aminated m-HfO2(001) slab carrying bridge-bonded NH2 (3.8 nm⁻²) and bridge-bonded OH (3.8 nm⁻²), reaction O-H* + MoCl5 → O-MoCl4* + HCl, slab cell with a surface area of 1.06 nm² | HSE06-D3(BJ)//r2SCAN+rVV10 (remark: not checked against measurements; the slab has a lower form) | reaction energy from the separated reactants to the adsorbed products -1.74 eV | reaction energy to the fully separated products, referenced to the separated reactants -1.27 eV | product desorption energy 0.47 eV
clean TiN(100), reaction Ru(EtCp)(NC4H4) → C11H12NRu* + H* (by C-H scission, on the surface's metal atoms; Ru(EtCp)(NC4H4) = (ethylcyclopentadienyl)(pyrrolyl)ruthenium) at a full inhibitor layer of aniline (bound by aniline → C6H6N* + ½ H2; 4.5 per nm²), less one molecule per cell,, surface cell area 1.78 nm², p = 10 Pa | transition-state theory on rev-vdW-DF2//r2SCAN+rVV10 (remark: not checked against measurements; assumes that the H is carried off; other bonds change too; with estimated vibrations) | base-10 logarithm of the per-site net rate in s⁻¹ at 150 °C, assuming no competing reactions -7.4 | base-10 logarithm of the per-site net rate in s⁻¹ at 250 °C, assuming no competing reactions -6.2 | base-10 logarithm of the per-site net rate in s⁻¹ at 350 °C, assuming no competing reactions -5.3
methylated amorphous SiO2 (a model of SiOCH), with 2.8 Si-CH3 and 1.4 OH per nm², carrying the product of O-H* + Ru(dmpd)2 → O-Ru(dmpd)* + Hdmpd, reaction Ru(dmpd)* + H2 → RuH* + Hdmpd, surface cell area 1.45 nm², p = 10 Pa | transition-state theory on rev-vdW-DF2//r2SCAN+rVV10 (remark: not checked against measurements; a spin crossing wasn't calculated; one patch of a glass that a learned potential made; the precursor's own reaction is doubtful; the product can fall back, so it assumes a further step that takes 1 s; the slab may have a lower form) | base-10 logarithm of the per-site net rate in s⁻¹ at 150 °C, assuming no competing reactions -8.9 | base-10 logarithm of the per-site net rate in s⁻¹ at 250 °C, assuming no competing reactions -9.3 | base-10 logarithm of the per-site net rate in s⁻¹ at 350 °C, assuming no competing reactions -9.6 | base-10 logarithm of the per-site net rate in s⁻¹ at 450 °C, assuming no competing reactions -9.8
bare Cu(111), trichloro(cyclopentadienyl)hafnium adsorbed on a full inhibitor layer of acetic acid (bound by AcOH → C2H3O2* + ½ H2; 6.7 per nm²), less one molecule per cell,, 1.48 nm² cell, gas at 10 Pa | transition-state theory on rev-vdW-DF2//r2SCAN+rVV10 (remark: not checked against measurements; the adsorbed precursor has a lower state, perhaps behind a barrier; with estimated vibrations) | log10 of the equilibrium fractional coverage of the molecular (non-dissociated) precursor state at 250 °C, ignoring its reactions -11.0
bare (110) face of tungsten, tetrakis(dimethylamido)hafnium adsorbed on a full inhibitor layer of pentanenitrile (bound by BuCN → C5H8N* + ½ H2; 2.7 per nm²), slab cell with a surface area of 1.48 nm² | transition-state theory on rev-vdW-DF2//r2SCAN+rVV10 (remark: not checked against measurements; with estimated vibrations) | activation energy for molecular desorption from the Arrhenius equation at 250 °C 0.66 eV | common logarithm of k_des in s⁻¹ for the molecularly adsorbed species leaving intact at 150 °C 11.2 | common logarithm of k_des in s⁻¹ for the molecularly adsorbed species leaving intact at 250 °C 12.8